crystal, symmetry, case, functional, remark, result
a-InZnO (In:Zn = 5:1), -, "O atom (bonded to 3 In at 2.07 to 2.12 Å), no defects, quench #4", r²SCAN with semicore states, such values missed their lab check; a learned potential made the glass, ¹⁷O C_Q 5.85 MHz
interstitial H near the interface of Al2O3 on 4H-SiC(0001), -, "3.8 Å into the amorphous Al2O3 from interface 2, the C face, (000-1), of 4H-SiC against Al2O3, bonded to 2 O at charge +1, bonded to 1 O at charge -1", hybrid DFT (HSE06), "one site in one model; includes a wider rearrangement of the stack; involves a charge that breaks a bond of the interface's own; the H stays a proton, with its electrons on the stack's own atoms; this method missed its lab check; includes rebonding", configuration coordinate displacement ΔQ for the +1/-1 transition 21.8 amu^½ Å
YAl2, "Fd-3m, cubic", defect pair of an Y monovacancy and N at an interstitial site, r²SCAN + defect scattering theory, not checked against measurements, dρ_0/dc (c → 0) 61.8 μΩ cm per at.%
aqueous half-reaction [TiF(OH)4(H2O)]⁻ + e⁻ ⇌ [TiF(OH)4]²⁻ + H2O, -, -, PBE0-D3(BJ)/SMD//B3LYP-D4 with 12 explicit outer waters, the method's mean absolute error on like measurements is 0.19 V, standard half-cell reduction potential versus SHE -0.94 V
monoclinic HfO2, -, "Pd substituting for Hf, charge -1, spin 1/2, about C1 symmetry, nucleus: Hf with 7 O at 1.99 to 2.30 Å, 3.92 Å from the atom with the most spin", hybrid DFT (HSE06), -, net unpaired spin inside the atomic Voronoi polyhedron 0.008 electrons; site-projected net spin of p character (PAW sphere) 0.001 electrons; Nd↑ − Nd↓ in the atom's PAW sphere 0.009 electrons
amorphous Al2O3 bearing 7.2 OH groups per square nanometer, -, "Cl atom (bonded to Ta; accepting an H bond from O; one of 4 alike) of intact adsorbed TaCl5, surface coverage 0.90 nm⁻²", r²SCAN ΔSCF on r²SCAN+rVV10 geometries, "not checked against measurements; one small patch, and a learned potential made the glass; the surface is metastable, as it has a lower form; a bond of the surface opens", "EB(Cl 2p3/2) minus mean EB of the 5 Cl bonded to Ta in gaseous TaCl5 -2.69 eV; ΔEIS(Cl 2p3/2) relative to Cl bonded to Ta in gaseous TaCl5, averaged over 5 such Cl atoms -1.96 eV; final-state effect on the Cl 2p3/2 BE shift, referenced to Cl bonded to Ta in the gas-phase TaCl5 molecule (average of 5 such atoms) -0.73 eV"
a-InGaO (In:Ga = 1:1), -, "O atom (bonded to 1 In and 2 Ga at 1.79 to 2.09 Å), no defects, quench #7", LAK on r²SCAN geometries, such values missed their lab check; a learned potential made the glass, ¹⁷O C_Q 4.41 MHz
"Gd-substituted Pbca HfO2 (antipolar orthorhombic), Gd/(all cations) = 12.5%, compensating O vacancy site fraction = 3.12%", -, "εxx = εyy = 0% referred to the polar phase's (111) plane, this phase's own lowest-energy orientation, one SQS realization, Hf28Gd4O62", r²SCAN+rVV10, -, volume per cation site 33.88 Å3; mean biaxial stress (tension positive) -0.7 GPa
reaction Zn(C2H5)2* → Zn(C2H5)* + C2H5* on Ru(0001) precovered with 3.1 Me-amd per nm², -, "1.59 nm² cell, Me-amd: N,N'-dimethylacetamidinate", r²SCAN+rVV10//rev-vdW-DF2, the same calculation in rev-vdW-DF2 missed its lab check on clean surfaces' barriers; the top lies below the separated reactants or products, "intrinsic activation energy of the surface step, from the adsorbed reactant -0.01 eV"
a-GaZnO (Ga:Zn = 2:1), -, "Ga atom (bonded to 4 O at 1.82 to 1.91 Å), no defects, quench #7", r²SCAN with semicore states, such values missed their lab check; a learned potential made the glass, ⁷¹Ga quadrupole coupling constant (C_Q) 21.8 MHz
"CH2CHCHC/C54-TiSi2(131) (Si/Ti-terminated, axis convention a < b < c)", -, -, optB88-vdW//rev-vdW-DF2, the same calculation in rev-vdW-DF2 missed its lab check, formation energy relative to CH4(g) and H2(g) 3.24 eV
clean Nb(110), -, "ordered monolayer of the carboxylic acid C11H5F17O2 (R-COOH → RCOO* + ½ H2, R = 1H,1H,2H,2H-perfluorodecyl), grafting density 2.61 molecules/nm², 1 per simulation cell", rev-vdW-DF2, "this kind of calculation missed its lab check; such tilts were far too large; a carboxylate has bent over, and binds through its carbon too", chain tilt angle from the surface normal 48 degrees
single nitrogen adatom on a bare NiAl(110) surface, -, -, transition-state theory on rev-vdW-DF2 with r²SCAN+rVV10's prefactor, the same calculation in r2SCAN+rVV10 missed its lab check on barriers, "rate constant k_hop(25 °C) per path, easiest direction 1.2e-10 s⁻¹; rate constant k_hop(100 °C) per path, easiest direction 4.6e-06 s⁻¹; rate constant k_hop(250 °C) per path, easiest direction 0.79 s⁻¹; rate constant k_hop(400 °C) per path, easiest direction 630 s⁻¹"
rocksalt MgO, -, "Ni substituting for Mg, charge -1, spin 1/2, about D2h symmetry, nucleus: Ni with 6 O at 2.15 to 2.26 Å, part of the defect and with the most spin", hybrid DFT (HSE06), "transition-metal guests' couplings missed their lab check; much of the isotropic part may be the PAW potential's error; the orbital term is left out, and may be large", ⁶¹Ni principal hyperfine coupling constant of smallest magnitude -121 MHz; intermediate-magnitude principal value of the ⁶¹Ni hyperfine tensor 136 MHz; ⁶¹Ni principal hyperfine coupling constant (largest in magnitude) 184 MHz; core-polarization contribution to the ⁶¹Ni isotropic hyperfine coupling constant 87.9 MHz
wurtzite GaN, P63mc, "Ir on Ga's site, charge -1, spin 3/2, about C3v symmetry, nucleus: Ga with 4 N at 1.95 Å, 5.25 Å from the atom with the most spin", hybrid DFT (HSE06), the isotropic part lacks core polarization, smallest-magnitude principal value of the ⁶⁹Ga hyperfine tensor 6.15 MHz; intermediate-magnitude principal value of the ⁶⁹Ga hyperfine tensor 6.15 MHz; largest-magnitude principal value of the ⁶⁹Ga hyperfine tensor 7.51 MHz
the reactant complex of the gas-phase oxidative addition IrCl3 + H2O → IrH(OH)Cl3, -, triplet, ωB97M-V//ωB97X-D3(BJ), not checked against measurements; strong spin-orbit coupling is left out, "H_rel (298 K, separated reactants as zero) -115.9 kJ mol⁻¹"
bixbyite Y2O3, -, "defect pair of Si substituting for Y and F substituting for O, charge -2, C1 symmetry, further mode above the host's phonon bands: the only one, largest on an O with 3 Y as neighbours", DFT (r2SCAN), the structure may be metastable in r2SCAN, mode frequency (harmonic) 648 1/cm
oxygen vacancy near the a-ZrO2/a-SiO2 interface, -, "a-SiO2 side, 1.4 Å from interface 2, local coordination 2 Si + 1 Zr", hybrid DFT (HSE06), one site in one model; a metastable level; this method missed its lab check, (+1/0) charge transition level above the VBM of amorphous SiO2 3.56 eV; CTL (+1/0) depth below the a-SiO2 CBM 3.92 eV
"hydroxylated wurtzite ZnO(0001), with 5.6 bridging OH per nm²", -, "Cl atom (bonded to Al) of intact adsorbed AlCl3, coverage 0.92 per nm²", HSE06 ΔSCF on r²SCAN+rVV10 geometries, "not checked against measurements; the slab has an unscreened polarization field; partly dissociated, with a bond stretched by over 18%; at best metastable, as a reacted form is lower; a bond of the surface opens", Cl 2p3/2 core-electron binding energy shift (ΔCEBE) relative to Cl bound to Al in an isolated AlCl3 molecule -4.68 eV
clean Ge(111)-2×2 adatom surface, -, "reaction SiF4(g) → SiF3* + F* (dissociative adsorption; SiF3 goes to the Ge rest atom and F to the Ge adatom) at an adatom and the nearest rest atom (bare Ge and bare Ge), surface cell area 1.66 nm²", r²SCAN+rVV10, -, "R(Si-Ge) in the transition-state geometry, new bond 2.39 Å; R(F-Ge) in the transition-state geometry, new bond 2.01 Å; TS bond length of the Si–F bond that is cleaved 1.96 Å; lower bound on the imaginary frequency of the transition state 78 1/cm"
AlRu, "Pm-3m, cubic", "random substitution of aluminum by ruthenium, defect site fraction 6.1/100 overall, 12% on Al sites, spin-polarized with FM initial guess", DFT (PBEsol), -, mass density 8.58 g/cm3; ΔV/V0 vs. the defect-free crystal with equal site count (uncertainty ≥ 0.5 percentage points) 0.6 %
"Ge,Ti-codoped polar orthorhombic ZrO2 (Pca2₁) with 6.25% Ge and 6.25% Ti on the cation sites", -, "σ = 0, single SQS configuration, Zr28Ge2Ti2O64", r²SCAN+rVV10, not checked against measurements; the polar phase is strongly distorted, tr(ε∞)/3 5.05
Al7BN8, "Cm, monoclinic", "Pd substituting for Al, ordered alloy, 4b site with 4 N nearest neighbors at an average distance of 1.90 Å, chemical potentials set to those of the pure elements", r²SCAN with HSE06 band edges, not checked against measurements, defect formation enthalpy with the Fermi energy at midgap 6.69 eV; preferred defect charge q with the electron chemical potential at mid-gap -1 e
wurtzite AlN, P63mc, "Sc on Al's site next to interstitial H, charge 0, spin 1/2, about Cs symmetry, nucleus: H with 2 Al at 2.01 Å, 1 Sc at 2.03 Å and 3 N at 2.09 to 2.15 Å, part of the defect and with the most spin", hybrid DFT (HSE06), this charge is never the stable one, smallest-magnitude principal value of the ¹H hyperfine tensor 1086 MHz; ¹H principal hyperfine coupling constant (intermediate in magnitude) 1086 MHz; largest-magnitude principal value of the ¹H hyperfine tensor 1093 MHz
regular Hf-O bond near the interface of HfO2 on GaAs(110), -, "1.8 Å into the amorphous HfO2 from interface 1, the upper (110) face of GaAs against HfO2, total charge 0, reaction: Hf-O + H2 → Hf-H + H-O", DFT (r2SCAN), one path at one site in one model; the reactants have a lower arrangement; not checked against measurements, activation energy of the forward reaction 1.03 eV
"Sc/Mo-codoped ZrO2 in the antipolar Pbca phase, 6.25 cation% Sc and 3.12 cation% Mo", -, "σ = 0, single SQS configuration, Zr29Sc2MoO64", r²SCAN+rVV10, not checked against measurements, total energy difference with respect to the polar Pca2_1 polymorph -10.7 meV per formula unit
excess Co atom in BPSG with B:P:Si = 3:2:14, -, "q = -1, EF = Eg/2 above the VBM, average of the lowest-energy sites of all cells", PBEsol on r²SCAN geometries, not checked against measurements; the glass is a bond-switching model, solution energy with bulk cobalt as the reference state 3.81 eV; dissolution energy with respect to a free Co atom -2.01 eV
bilayer van der Waals heterostructure of MgCl2 on PtS2 in the antiparallel AbC AcB configuration, -, "registry given bottom first, anions in caps, strained to a shared lattice constant a", DFT-LDA, not checked against measurements, vertical distance between the nearest atomic planes of adjacent layers 2.926 Å; electrostatic potential jump from the vacuum below to the vacuum above 249.3 mV; frequency of the shearing vibration between rigid layers 20.9 1/cm; rigid-layer breathing mode frequency 35.3 1/cm
HCOO* on Ir(211) at an EtCp precoverage of 1.6 nm⁻², -, 1.82 nm² surface supercell, rev-vdW-DF2, this method missed its lab check on clean surfaces, "energy of formation from H2O(g), CH4(g) and H2(g) 0.44 eV"
clean Cu(100), -, "one impact of a neutral 25 eV Ar atom, incidence along the surface normal, lateral distance 0.95 Å to one Cu at the top and 1.75 Å to another Cu at the top, slab temperature 0 K", r²SCAN molecular dynamics, "not checked against measurements; one trajectory, not a mean", number of target bonds broken and not re-formed 0.00
CH3 adsorbed on Si-terminated NbSi2(10-12) precovered with 9.1 Cl per nm², -, 1.53 nm² cell, r²SCAN+rVV10//rev-vdW-DF2, "the same calculation in rev-vdW-DF2 missed its lab check on clean surfaces; the surface itself rearranges; the layer rearranges into a higher form than its reference, and a lower one may exist; the layer has a lower arrangement that the search missed; the search may have missed a lower arrangement of the layer; may include a further rebuilding of the surface", adsorbate binding energy (negative = attractive) -1.93 eV; change in adsorption energy relative to the clean surface (positive = weaker binding) 0.59 eV
cluster of 2 Sb atoms on a single layer of 1T-HfS2, -, lowest-energy non-flat-lying structure, r²SCAN+rVV10, -, "minimum intra-cluster Sb-Sb bond length 2.48 Å; shortest distance to a surface S atom 3.60 Å; Bader net charge on the supported cluster (positive = electron-deficient) 0.06 e; ms of the cluster (Hirshfeld, net) 0.0 Bohr magnetons; adhesion energy relative to the free cluster frozen in its supported geometry (positive = bound) 0.25 eV"